Calculated properties

| crystal | case | method | remark | shortest Si–Cl bond [angstrom] | max. Si-Cl bond distance [angstrom] | minimum adsorbate–substrate bond length d(Si–W) [angstrom] | length of the longest bond from silicon to surface tungsten [angstrom] | height h above the top non-H atom of the adsorbate-free slab [angstrom] |
|---|---|---|---|---|---|---|---|---|
| adsorbate-free W(110) | Si atom (in Cl3Si; bonded to 3 Cl, and to 3 W of the surface) of the adsorbed product of the step SiCl4 → SiCl3* + Cl*, 0.88 nm⁻² coverage | r2SCAN+rVV10 | the product may have lower forms | 2.07 | 2.20 | 2.43 | 3.04 | 2.3 |